Computed values

compound, space group, case, theory, remark, result, experimental value
ramsdellite titanium dioxide(100) surface, -, t_film = 18.8 Å, HSE03, -, conduction band minimum below the vacuum level 5.0 eV, "TiO2 (rutile, P42/mnm): electron affinity = 3.9 eV (approximate)"
cubic Ag4TeO4S, P213, "I dopant on a S site, on 1 of 4 sublattice sites", r2SCAN+D3(BJ), -, net spin magnetization integrated over the cell 0.997 μB; largest on-site spin moment 0.184 μB, -
tetragonal LaSnO, P4/nmm, -, r2SCAN meta-GGA, -, E_f -2.4 eV/atom, -
tetragonal Rh4NiPdZn6, I4/mmm, -, DFT (PBEsol), -, N(E) within ~0.4 eV of EF 0.595 states/eV per atom; excess enthalpy over a mechanical mixture of P4/mmm Rh2PdZn3 and P4/mmm Rh2NiZn3 10.20 meV atom⁻¹, -
Au3CuIn, P21/c, "(001) surface, 16.6 Å film", r2SCAN meta-GGA, -, calculated band gap 0.0 eV, -
trigonal Ca2MgO3(11-20) surface, P-3m1, t_film = 8.1 Å, MACE-MPA-0 (machine-learned potential), -, surface energy γ 1.4 J/m², -
monoclinic TaNbMoP3, Cm, -, vdW-DF3-opt2, -, N(E) within ~0.2 eV of EF 0.397 states/eV per atom, -
tetragonal platinum(II) sulfide, P42/m, "Cu dopant on a Pt site (site 2 of 3), on 1 of 16 sublattice sites", PET-OMAD-S (machine-learned potential), -, ΔE_sub 0.6 eV, -
NaCeSe2, R-3m, "(11-20) surface, 12.7 Å film", HSE06 hybrid DFT, -, conduction band minimum below the vacuum level 2.5 eV, -
γ-TiCu, -, "Sn dopant on a Cu site, on 1 of 16 sublattice sites", HSE06 hybrid DFT, -, N(E) within ~0.4 eV of EF 0.369 states/eV per atom, -
InAl3P2Sb2, R3m, "(11-20) surface, 10.5 Å film", DFT (PBEsol), -, conduction band minimum below the vacuum level 4.4 eV, -
SnGe13, Imm2, "neutral Ge vacancy (site 3 of 7), 28-atom cell, Sn-rich", DFT (PBEsol), doubtful: a label or description may not fit the structure that was computed, E_form 1.7 eV, -
tetragonal CaPd2InGa(100) surface, P4/nmm, t_film = 4.3 Å, HSEsol, doubtful: it includes the strain energy of another functional's geometry, surface energy γ 1.0 J/m², -
trigonal WMoC(10-10) surface, P-3m1, t_film = 10.5 Å, DFT-LDA, doubtful: it includes the strain energy of another functional's geometry, surface energy γ 3.5 J/m², -
monoclinic Sc6SeS5, C2/m, "P dopant on a S site (site 2 of 3), on 1 of 20 sublattice sites", DFT-LDA, doubtful: it includes the strain energy of another functional's geometry, ΔE_sub 0.9 eV, -
tetragonal AgGaSn2, P4/mmm, "Ge dopant on a Sn site, dopant: Ge, 5%", r2SCAN meta-GGA, -, length of lattice vector a 3.256 Å; c 8.326 Å; average of the 12 shortest interatomic distances from the doping site 3.061 Å; relative change in volume per atom -1.414 %, -
orthorhombic Pt5PdGe2Si(010) surface, Amm2, t_film = 11.4 Å, r2SCAN meta-GGA, -, average nearest-neighbor distance 2.464 Å; height difference between the highest and lowest nuclei in the film 9.751 Å; shortest interatomic distance 2.391 Å, -
trigonal CsRbZn2P2, P-3m1, -, HLE16, -, calculated band gap 1.8 eV, -
tetragonal Ca2MgGa3Al4, P-4m2, "neutral B interstitial defect, supercell size: 30 atoms", WC, -, N(E) within ~0.4 eV of EF 0.305 states/eV per atom, -
NiWO4, P2/c, "In substituting for Ni, 1 in 4", DFT (PBEsol), not the ground state, calculated largest energy gap near the Fermi level 0.420 eV; calculated electronic gap between occupied and empty levels 0.000 eV, "undoped NiWO4 (wolframite, P2/c): band gap = 2.97 eV"
rhombohedral NaBiHf2O6, R3, "P dopant on an O site (2-fold site), on 1 of 18 sublattice sites", HLE16, -, net spin magnetization integrated over the cell 1.004 μB, -
monoclinic Pb6S5Te, C2/m, -, r2SCAN meta-GGA, doubtful, conduction-band effective mass 0.17 m₀, -
rhombohedral YGaSe2(11-20) surface, R-3m, t_film = 8.1 Å, HSE06 hybrid DFT, -, surface energy γ 0.6 J/m², -
tetragonal Ga2S2Te, I41md, "Re dopant on a Ga site, on 1 of 16 sublattice sites", r2SCAN+rVV10, -, calculated electronic gap between occupied and empty levels 0.791 eV, -